Simulation summary

When a surface Hf atom (bonded to 6 O, and to Br of the adsorbate; 1.9 Å below the adsorbate-free surface's top heavy atom) beside reacted HBr (split into Br (on Hf) and H (on O)) on hydroxylated monoclinic (-111) HfO2 with surface densities of 2.3 × 10¹⁴ cm⁻² terminal OH, 2.3 × 10¹⁴ cm⁻² bridging OH and 2.3 × 10¹⁴ cm⁻² H2O (coverage 0.76 per nm²) is calculated with PBEsol ΔSCF on r2SCAN+rVV10 geometries (remark: its lab check passed, but had no case like this; its calibration, in a metal, may not carry over; other products may be lower; less sure for a transition metal in a compound), the Hf 4f7/2 binding energy (referenced to the vacuum level of the adsorbate-free surface, calibrated to one measured line) is 20.66 eV. When the band of the antisymmetric C-H stretch of CH3 bonded to C (2 modes per cell) at the reacting site after the step O-H* + SiMe3(OEt) → O-SiMe2(OEt)* + CH4 on a-SiO2 with 4.1 surface OH sites per nm² (1.5 nm² cell) is calculated with r2SCAN+rVV10 (remark: not checked against measurements; one small patch, and a learned potential made the glass; the product may have lower forms), the infrared band strength per cell for out-of-plane polarisation is 15 km/mol. When a Zr atom (in a molecule with no bond to the surface; bonded to 4 N) of intact adsorbed Zr(NEtMe)4 on β-Si3N4(0001) (6.0 NH2/nm², 6.0 NH/nm²) (coverage 0.67 per nm²) is calculated with r2SCAN on r2SCAN+rVV10 geometries, the Bader atomic charge q(Zr) in the electronic ground state is 2.33 e, the Bader atomic charge q(Zr) in the core-hole final state, hole charge counted is 2.22 e and the Bader electron gain ΔN of the adsorbate in response to core ionization (overestimates the transferred charge) is 0.07. We ran r²SCAN on Ge on the Mg site (GeMg) in cubic MgZn3Se4 (P-43m, #215) (an ordered alloy) and found that its Bader charge of the Ge atom in charge state +2 is 1.05 e, its Bader charge of the Ge atom in charge state +1 is 0.84 e and its Bader charge of the Ge atom in charge state 0 is 0.73 e. We ran RPBE on hexagonal VSi2 (P6222, #180) (C40 structure, in tension along [2-1-10], other stresses relaxed) (remark: not checked against measurements) and found that its critical engineering strain εc at peak tensile stress is 17.5 %. When COOH(ads) on the mixed Si–Ti termination of C54-TiSi2(131) (unit cell edges a < b < c) is calculated with rev-vdW-DF2, the net Bader charge of the adsorbate is -1.36 e, the adsorbate-induced work function change, one adsorbate per 1.11 nm² is -0.02 eV and the highest harmonic wavenumber of the adsorbate is 3464 cm^-1. When silicon substituting for copper at the coincidence interface between Al-terminated θ-CuAl2(001) and Ta-terminated WC-type TaN(0001) (one solute atom per 1.08 nm², matched at 3:15 surface cells, rotated by 15°, TaN strained by 0.1% and -3.7%) is calculated with RPBE (remark: the same calculation in r2SCAN missed its lab check; an idealized interface, with no sites tried inside the TaN; the fracture surfaces are metastable; a lower, rearranged form isn't counted; may depend strongly on the coverage; the conductor would break within itself first), the ΔW_sep per solute atom (Rice-Wang), solute on the CuAl2 fracture surface, negative for embrittlement is -0.30 eV. When an In atom (bonded to 6 O; 3.80 Å from the defect) at an O vacancy holding one H (charge +1; as H on metal; the missing O was bonded to 1 In, 1 Ga and 1 Zn; nearest metals Ga at 1.7 Å, In at 2.0 Å, Zn at 3.2 Å, Ga at 3.2 Å and In at 3.7 Å) in amorphous In-Ga-Zn oxide (In:Ga:Zn = 3:2:1) is calculated with HSE06 on r2SCAN geometries (remark: such values missed their lab check, which had only other elements; a learned potential made the glass; includes a lasting rearrangement of the glass), the indium-115 quadrupolar coupling C_Q is 119 MHz. We ran r2SCAN on r2SCAN+rVV10 geometries on a surface Ta atom (bonded to 10 Ta, and to As of the adsorbate; 0.1 Å above the adsorbate-free surface's top heavy atom) beside reacted AsH3 (split into As (on Ta) and 3 × H (on Ta)) on bare (110)-oriented tantalum surface (coverage 0.81 per nm²) (remark: other products may be lower) and found that its Bader atomic charge q(Ta) in the electronic ground state is 0.14 e and its Bader atomic charge q(Ta) in the core-hole final state, hole charge counted is -0.57 e. When cleavage fracture on a (111) plane decorated with Au_Rh substitutional defects in cubic Rh (Fm-3m, #225) (4.0 Au per nm² or 1 per 4 primitive cells of the plane, neutral cell, cut between atomic planes 2.19 Å apart) is calculated with RPBE on rescaled r2SCAN geometries (remark: not checked against measurements; may be of another magnetic state), the ideal work of separation to form two relaxed surfaces is 3.00 J m-2. When Mg on the Al site adjacent to C on the O site (MgAl–CO) in alpha-Al2O3 (R-3c, #167) (charge 0, spin 1/2, about C1 symmetry, nucleus: Al with 6 O at 1.83 to 1.98 Å, 2.88 Å from the atom with the most spin) is calculated with HSE (remark: the isotropic part lacks core polarization), the isotropic ²⁷Al HFCC is 19.0 MHz and the axial part b of the aluminum-27 hyperfine interaction (A∥ = A_iso + 2b) is 1.68 MHz. When the 13 non-hydroxyl O atoms (those within 4 Å of the defect) at interstitial H (charge +1; as a hydroxyl; nearest metals Zn at 2.5 Å, In at 2.6 Å, In at 2.6 Å, In at 3.0 Å and Zn at 3.2 Å) in a-InZnO (In:Zn = 5:1) is calculated with r²SCAN (remark: not checked against measurements; a learned potential made the glass; without the cell's charged background, about 0.2 eV higher per unit of positive charge), the mean initial-state chemical shift in O 1s binding energy with respect to the same sites in the defect-free host is 0.07 eV. When the etch step (*Si)2(*SiH)Si• + Cl2(g) → (*Si)2(*SiH)SiCl + Cl(g) (the dangling bond taking Cl from Cl2) on H/Si(100)-(2×1) with H-Si-Si-H dimers (1.18 nm² cell) is calculated with transition-state theory on r2SCAN+rVV10 (remark: this method missed its lab check on barriers; semilocal DFT tends to lower or remove radicals' barriers; without the halogen atom's spin-orbit coupling), the log₁₀[r(1 Torr, 250 °C)/s⁻¹] for reaction from the gas phase (r per free site) is 4.1 and the log₁₀[r(1 Torr, 600 °C)/s⁻¹] for reaction from the gas phase (r per free site) is 3.6. When a Ga atom (neighbours O at 1.89, 1.89, 1.92 and 2.00 Å; H at 1.81 Å; nearest metal In at 3.11 Å; 1.81 Å from the defect) at an O vacancy holding one H (charge +1; as H on metal; the missing O was bonded to 3 In and 1 Ga; nearest metals Ga at 2.0 Å, In at 2.1 Å, In at 2.2 Å, In at 2.4 Å and In at 3.6 Å) in a-InGaO (In:Ga = 3:1) is calculated with r²SCAN (remark: not checked against measurements; a learned potential made the glass; without the cell's charged background, about 0.2 eV higher per unit of positive charge; with the core hole its sign may differ), the initial-state Ga 1s core-level shift (CLS) from the mean Ga binding energy in the defect-free film is 0.49 eV and the initial-state ΔBE(Ga 1s) vs. the same atom without the defect is 0.33 eV. We ran r2SCAN+rVV10 on the band of the umbrella of GeH3 bonded to Ir (one mode per cell) at the reacting site after the step GeH4 → GeH3* + H* on Ir(111) with no preadsorbed species (1.0 nm² cell) (remark: such values missed their lab check in r2SCAN+rVV10; the product may have lower forms) and found that its harmonic vibrational frequency is 782 cm^-1 and its harmonic band position after H → D exchange is 559 cm^-1. We ran HSE on interstitial C near the SiO2 interfaces with the +c and −c polar faces of 4H-SiC (interface model 3) (0.6 Å into the amorphous SiO2 from interface 2, the C face, (000-1), of 4H-SiC against SiO2, bonded to 1 C + 1 O at charge +2, bonded to 1 C + 1 H + 1 O + 1 Si at charge -2) (remark: one site in one model; a metastable level; includes a wider rearrangement of the stack; the defect moves or rebonds away from this site; a charge may be bound only by the small cell; this method missed its lab check; includes rebonding) and found that its optical charge-transition level from charge -2 to -1, relative to the 4H-SiC VBM is 1.37 eV, its Franck-Condon shift in the final state of the -2 → -1 charge transition is 1.44 eV and its mass-weighted atomic displacement on charge capture or emission, ΔQ (-1/-2) is 17.9 amu^½ Å. When an O atom (neighbours Ga at 1.93 Å (which has 4 O), In at 2.22 Å (6 O), Zn at 2.22 Å (4 O), In at 2.34 Å (6 O); 3.91 Å from the defect) at an O vacancy (charge +2; the missing O was bonded to 1 In and 2 Ga; nearest metals In at 1.9 Å, Ga at 2.5 Å, Ga at 2.6 Å, Ga at 3.0 Å and Ga at 3.3 Å) in a-In–Ga–Zn–O with cation ratio In:Ga:Zn = 2:3:1 (1 eV broadening, energy scale calibrated to ZnO's measured peak) is calculated with r2SCAN with half a core hole (remark: such values missed their lab check; a learned potential made the glass), the O K-edge absorption onset at a cross section of 0.25 Mb is 531.95 eV, the O K-edge XAS centroid (528–548 eV) is 537.96 eV, the oxygen K-edge absorption peak energy (1st of 2 peaks) is 533.4 eV and the O K-edge absorption peak energy (2nd of 2 peaks) is 535.3 eV. When a H interstitial defect adjacent to Se on the As site (H(i)–Se(As)) in GaAs (charge +1, spin 1/2, about C3v symmetry, nucleus: As with 4 Ga at 2.42 to 2.45 Å, 4.61 Å from the atom with the most spin, mean of 3 alike) is calculated with PBEsol on HSE06 geometries (remark: this charge is never the stable one; the isotropic part lacks core polarization; in a test radical the isotropic part was over 25% off the all-electron value), the ⁷⁵As isotropic hfcc is 14.6 MHz and the ⁷⁵As anisotropic HFCC (A∥ − A_iso)/2 is 12.6 MHz. We ran r2SCAN+rVV10 on a substrate-free Hf0.5Zr0.5O2 film 8 cation layers thick, cut parallel to the (001) plane of the tetragonal P42/nmc crystal (indexed on a 3.6 × 3.6 × 5.2 Å cell, Hf and Zr in alternate planes, with 2 H2O taken up on each face per 26 Å² cell) (remark: not checked against measurements; it may have no barrier to the lower form; sensitive to the arrangement of H; only metastable) and found that its d_7,8 (cation layers numbered from the higher-E_vac surface) is 2.593 Å. We ran G0W0@ωB97X-D3(BJ)//ωB97X-D3(BJ) on gaseous Mo(O)Me (name: methyloxomolybdenum) (remark: not checked against measurements) and found that its vertical ionization energy from occupied level 13 (counted from the HOMO, degenerate levels as one) is 21.9 eV and its vertical ionization energy from occupied level 14 (counted from the HOMO, degenerate levels as one) is 27.6 eV. When a Ga atom (bonded to 4 O; 1.76 Å from the defect) at an O vacancy (charge +2; the missing O was bonded to 1 Ga and 3 Zn; nearest metals Ga at 1.8 Å, Zn at 2.2 Å, Zn at 2.3 Å, Zn at 2.3 Å and Zn at 3.1 Å) in a-GaZnO (Ga:Zn = 1:2) is calculated with LAK on r2SCAN geometries (remark: such values missed their lab check; a learned potential made the glass), the C_Q(⁷¹Ga) is 22.3 MHz. When Ni on the Hf site (NiHf) in 1T-HfS2 is calculated with DD-RSH-CAM (remark: a charge may not be stable; this method missed its lab check on levels), the emission bandwidth at 300 K for electron capture by a center of charge -1 is 0.35 eV. When Cd on the Al site (CdAl) in AlN (charge 0, spin 1/2, about C3v symmetry, nucleus: N with 4 Al at 1.89 Å, 2.87 Å from the atom with the most spin, mean of 3 alike) is calculated with PBEsol on HSE06 geometries, the isotropic hyperfine parameter A_iso of ¹⁴N is 1.81 MHz, the dipolar hyperfine coupling T of ¹⁴N (A∥ = A_iso + 2T) is 2.50 MHz, the e²Qq/h (¹⁴N) is 0.20 MHz and the spin density integrated over the atom's Voronoi cell is 0.047 electrons. When Co on the In site (CoIn) in bixbyite In2O3 (charge -1, spin 3/2, on the In site with 6 O at a mean 2.19 Å, about C2 symmetry) is calculated with r2SCAN on HSE06 geometries, the total spin population on the Co atoms is 2.71 electrons, the total spin population on the In atoms is 0.01 electrons and the total spin population on the O atoms is 0.28 electrons.